Computed values

We ran RPBE ΔSCF on r2SCAN+rVV10 geometries on a surface Cu atom (bonded to 8 Cu, and to Sn of the adsorbate; level with the adsorbate-free surface's top heavy atom; one of 2 alike) beside reacted Sn(NMe2)4 (split into C6H18N3Sn (on Cu) and C2H6N (on Cu)) on bare Cu(100) (coverage 0.99 per nm²) (remark: its lab check passed, but had no case like this; other products may be lower) and found that its core-level Cu 2p3/2 binding energy (from the Fermi level, calibrated to one measured line) is 932.78 eV and its core-level Cu 2p3/2 binding-energy shift (relative to the substrate's own line) is -0.03 eV.